CCSD(T)//ωB97X-D3(BJ) run on gas-phase ion-pair formation e⁻ + AsH(NHMe)2 → AsH(NHMe)⁻ + NHMe⁺ (rearranged) + e⁻ (remark: not checked against measurements) finished: thermochemical threshold energy at 0 K = 7.70 eV
CCSD(T)//ωB97X-D3(BJ) run on electron-impact polar dissociation of Ge(SiH₃) gas to SiH₃⁻ + Ge⁺ (remark: not checked against measurements) finished: thermochemical threshold energy at 0 K = 8.72 eV
CCSD(T)//ωB97X-D3(BJ) run on gas-phase DI channel e⁻ + SeBr₃ → 2e⁻ + SeBr₂⁺ + Br (remark: not checked against measurements) finished: thermochemical threshold energy at 0 K = 9.57 eV
CCSD(T)//ωB97X-D3(BJ) run on gas-phase ion-pair formation e⁻ + SnMeBr3 → SnBr3⁻ + CH3⁺ + e⁻ (remark: not checked against measurements) finished: thermochemical threshold energy at 0 K = 8.56 eV